Simulation summary

monoclinic AlNbO4 (space group C2/m) / r²SCAN / epitaxial strain on Si(111) (best simple match): 2.2 %